r²SCAN+rVV10 predicts that BaMo6Te8 (R-3) has a dNN(Mo–Te) of 2.69 Å and a dNN(Ba–Te) of 3.26 Å.